When the reaction Ni(iPr-amd)2* → Ni(CH3CH(CH3)NC(CH2)NCH(CH3)CH3)(iPr-amd)* + H* on Si-terminated NiSi2(111) (iPr-amd: N,N'-diisopropylacetamidinate) is calculated with harmonic transition-state theory on optB88-vdW//rev-vdW-DF2 (remark: the same calculation in rev-vdW-DF2 missed its lab check on barriers), the log10 of the forward rate constant in s⁻¹ at 200 °C is -6.0, the log10 of the forward rate constant in s⁻¹ at 300 °C is -2.7, the log10 of the forward rate constant in s⁻¹ at 400 °C is -0.4, the log10 of the backward rate constant in site⁻¹ s⁻¹ at 300 °C and unit coverages is -6.5 and the log10 of the reaction probability per gas-surface collision at 300 °C is 0.0.
When the surface reaction NH_ads + O_ads → OH_ads + N_ads on Ir(211) is calculated with RPBE//rev-vdW-DF2 (remark: not checked against measurements), the ΔE_rxn (species adsorbed separately) is 0.15 eV.
When Zn on Si's site next to interstitial F in diamond cubic Si in Fd-3m (charge 0, spin 1/2, about Cs symmetry, nucleus: Si with 4 Si at 2.35 to 2.36 Å, 6.09 Å from the atom with the most spin, mean of 2 alike) is calculated with PBEsol on HSE06 geometries (remark: the isotropic part lacks core polarization), the isotropic part of the ²⁹Si hyperfine tensor is -7.71 MHz and the silicon-29 dipolar hyperfine coupling constant (A∥ − A_iso)/2 is -3.35 MHz.
When the step in which adsorbed CH3NC(CH3)(O)NCH3 and adsorbed O react to give adsorbed CH3NC(CH3)(O)NCH2 and adsorbed OH on Co(0001) is calculated with optB88-vdW//rev-vdW-DF2 (remark: the same calculation in rev-vdW-DF2 missed its lab check), the activation barrier with respect to the separately adsorbed reactants is 1.35 eV.
When a Mg_{B} center in hexagonal BN is calculated with HSE (remark: the host's gap may be too narrow; not checked against measurements), the E(+/0) - E_VBM is 1.07 eV, the E_CBM - E(+/0) is 4.44 eV, the E(0/−) - E_VBM is 2.00 eV and the E_CBM - E(0/−) is 3.51 eV.
When the reaction [C2H3O2]* + Ru(tmm)(CO)3 → [C2H3O2]Ru(tmm)(CO)2* + CO (Ru(tmm)(CO)3 = tricarbonyl(trimethylenemethane)ruthenium) at a full inhibitor layer of acetic acid (bound by AcOH + OH* → C2H3O2* + H2O; 5.4 per nm²), less one molecule per cell, on amorphous Al2O3 surface bearing 7.2 OH groups per nm² (1.11 nm² cell) is calculated with optB88-vdW//r2SCAN+rVV10 (remark: not checked against measurements; one patch of a glass that a learned potential made; the reference layer relaxed to a lower form; the slab has a lower form), the final-state energy with products adsorbed, relative to reactants at infinite separation is 0.42 eV and the reaction energy between isolated reactants and isolated products is 0.72 eV.
When amorphous In–Y mixed oxide, In:Y = 5:1 in at.% is calculated with HSE (remark: a learned potential made the glass; not checked against measurements), the In character of the lowest unoccupied state is 41 %, the Y character of the lowest unoccupied state is 3 % and the O character of the lowest unoccupied state is 56 %.
We ran r2SCAN+rVV10 on an O atom (in C4H11O3Si; bonded to C and Si) of the adsorbed product of the step O-Si(OEt)3* + H2O → O-Si(OH)(OEt)2* + EtOH (earlier: Si(OEt)4 binds at O-H and loses OEt as EtOH) on α-cristobalite SiO2 (101) with silanol number αOH = 4.9 nm⁻² (single silanols) (coverage 0.61 per nm²) (remark: the product may have lower forms) and found that its d_O-C is 1.44 angstrom, its d_O-Si is 1.61 angstrom and its vertical distance above the highest heavy atom of the adsorbate-free surface is 2.1 angstrom.
When a free pair of neutral bromine and krypton atoms (lowest electronic state found, relative to the separate atoms) is calculated with scalar-relativistic r2SCAN (remark: not checked against measurements), the potential energy of interaction with the atoms 2.2 Å apart is 2.091 eV, the potential energy of interaction with the atoms 2.4 Å apart is 0.882 eV, the potential energy of interaction with the atoms 2.6 Å apart is 0.318 eV, the potential energy of interaction with the atoms 2.8 Å apart is 0.073 eV and the potential energy of interaction with the atoms 3 Å apart is -0.022 eV.
When the aqueous [CoCl3(OH)]²⁻ ion (tetrahedral, quartet) is calculated with ωB97M-V/SMD//B3LYP-D4 with no outer waters, the energy of the highest occupied molecular orbital is -8.853 eV, the lowest unoccupied molecular orbital (LUMO) energy (state may be diffuse) is 0.923 eV, the solvation energy from a continuum solvent model is -758.3 kJ/mol and the μ (center-of-mass origin) is 2.06 D.
When polar orthorhombic (Pca21) Hf0.5Zr0.5O2 with Lu on 6.25% of the cation sites and compensating vacancies on 1.56% of the O sites (stress-free, one quasi-random Hf15Zr15Lu2O63 cell, single domain, axis 1 the long one and 3 along the polarization as counted from fluorite) is calculated with GGA-PBEsol (remark: not checked against measurements), the C44 is 81 GPa, the C55 is 79 GPa and the C66 is 114 GPa.
When an Er_{W} center in 2H-WS2 in P63/mmc is calculated with r2SCAN+rVV10 (remark: the spin is unsure), the N_unpaired (excluding 4f, q = 0) is 1, the N_unpaired (excluding 4f, q = -2) is 1 and the N_unpaired (excluding 4f, q = -3) is 0.0.
We ran DFT-LDA on B1-phase GaN with Lu occupying 16.7% of cation sites (stress-free, one quasi-random Ga40Lu8N48 cell) (remark: not checked against measurements) and found that its lattice parameter a is 4.286 angstrom.
When (001)-oriented polar orthorhombic Hf0.5Zr0.5O2 (space group Pca2_1) between short-circuited (110)-oriented molybdenum electrodes (8 cation planes thick, ordered alloy, bcc Mo strained to fit the film, abrupt single-domain model, polarization counted from cubic fluorite, polarized from bottom to top, with one O vacancy between cation planes 7 and 8 from the bottom, on a site that is fourfold in the bulk, one per 79 Å², neutral cell, planes counted from the interface that the polarization points away from) is calculated with r2SCAN+rVV10 (remark: not checked against measurements), the local density of states at the Fermi energy in cation plane 7 is 0.015 per eV per cation and the local density of states at the Fermi energy in cation plane 8 is 0.16 per eV per cation.
We ran ωB97M-V//ωB97X-D3(BJ) on the gas-phase dissociative electron attachment e⁻ + InMe2(SH) → InMe(SH) + CH3⁻ (remark: not checked against measurements) and found that its thermochemical reaction threshold ΔE(0 K) is 2.66 eV.
When the aqueous oxidation of the Si-Si bond of SiF-Si under the dimer of a nine-atom cage cut from Si(100) and capped with H (a cluster model of silicon) by peracetic acid (3 further explicit waters, etchant at 1 mol/L, multistep oxidation) is calculated with B3LYP-D4/C-PCM (remark: this method missed its lab check), the free energy difference at 25 °C between the two points that fix the ωB97M-V barrier (upper minus lower) is 69.8 kJ/mol.